| compound | symmetry | system | theory | result |
|---|---|---|---|---|
| TaSe2 | R-3m | fixed TaS2 cell | rVV10 | DOS near E_F (about ±0.2 eV) 0.490 states/eV per atom; isotropic shear modulus μ (Hill approximation) 45.48 GPa; E_VRH 117.5 GPa; elastic modulus C11 176.9 GPa; elastic modulus C12 52.81 GPa; elastic modulus C13 57.06 GPa |
| Ti3NbC2N2 | R-3m | at 12 GPa | WC | DOS near E_F (about ±0.2 eV) 0.356 states/eV per atom |
| UPb | Pm-3m | - | DFT-r2SCAN | DOS near E_F (about ±0.2 eV) 1.093 states/eV per atom; average band velocity magnitude at E_F 3.250 10⁵ m/s; spin polarisation of the electronic states near the Fermi level 51.02 %; max. atomic spin moment m_s 3.002 μB |
| Hf2S3Te | P3m1 | - | vdW-DF3-opt2 | DOS near E_F (about ±0.2 eV) 0.247 states/eV per atom |
| CoPtNiSi3 | Pmm2 | uniaxial strain ε = -1.2% along [100] | AM05 | DOS near E_F (about ±0.2 eV) 0.549 states/eV per atom |
| Ce3Ni2B2N3 | I4/mmm | biaxial ε_∥ = +0.5%, (001) plane | DFT-r2SCAN | DOS near E_F (about ±0.2 eV) 0.994 states/eV per atom; ΔE vs. the undeformed cell 0.806 meV per atom; mean biaxial stress (tension positive) 1.693 GPa |
| Mo4AlGeC2 | P-6m2 | biaxial ε_∥ = +1.2%, (10-10) plane | optB88-vdW | DOS near E_F (about ±0.2 eV) 0.588 states/eV per atom |
| Fe4PtNi | P6/mmm | biaxial ε_∥ = +2%, (0001) plane | DFT (LDA) | DOS near E_F (about ±0.2 eV) 1.357 states/eV per atom; spin polarisation of the electronic states near the Fermi level 27.92 %; max. atomic spin moment m_s 1.983 μB |
| RuPt | Pm-3m | - | DFT-r2SCAN | DOS near E_F (about ±0.2 eV) 1.352 states/eV per atom; average band velocity magnitude at E_F 4.237 10⁵ m/s |
| CaCuAsF | P4/nmm | uniaxial strain ε = +1% along [100] | MS1 | DOS near E_F (about ±0.2 eV) 0.342 states/eV per atom |
| KReBr6 | R-3 | -3% biaxial strain in the (0001) plane, other dimensions held | DFT (LDA) | DOS near E_F (about ±0.2 eV) 0.567 states/eV per atom; spin polarisation of the electronic states near the Fermi level 93.61 %; max. atomic spin moment m_s 1.423 μB |
| Ce2FeGe4 | Amm2 | - | DFT-PBEsol | DOS near E_F (about ±0.2 eV) 1.456 states/eV per atom; spin polarisation of the electronic states near the Fermi level -20.69 %; max. atomic spin moment m_s 0.918 μB |
| rutile VO2 | P42/mnm | uniaxial strain ε = -1.2% along [110] | DFT-r2SCAN | DOS near E_F (about ±0.2 eV) 0.458 states/eV per atom; spin polarisation of the electronic states near the Fermi level 100 %; max. atomic spin moment m_s 1.129 μB; ΔE vs. the undeformed cell 2.322 meV per atom; axial stress under uniaxial loading (tensile positive) -5.982 GPa |
| Co2AlSi2 | P-3m1 | sheared by +3.38% between the [1-100] and [11-20] axes | DFT-PBEsol | DOS near E_F (about ±0.2 eV) 0.295 states/eV per atom; ΔE vs. the undeformed cell 4.996 meV per atom; shear stress σ_s 3.920 GPa |
| ScGe2 | Cmcm | - | DFT-PBEsol | DOS near E_F (about ±0.2 eV) 0.379 states/eV per atom |
| BaCu2Si | P63/mmc | - | DFT (LDA) | DOS near E_F (about ±0.2 eV) 0.383 states/eV per atom |